Simulation summary

DD-RSH-CAM predicts that the point defect N_O in CaO6Y2Zr in R3, No. 146 (9b site (0.01, 0.37, 0.78)) has an ε(+3/+2) − Ev of 2.33 eV, an Ec − ε(+3/+2) of 5.26 eV, an ε(0/-1) − Ev of 3.51 eV and an Ec − ε(0/-1) of 4.07 eV.

HSE gives P on Si's site next to a vacancy of Si in 3C-SiC in F-43m (remark: P_Si–v_Si can rearrange into a lower defect) an ε(0/-1) − Ev of 1.92 eV and an Ec − ε(0/-1) of 0.31 eV.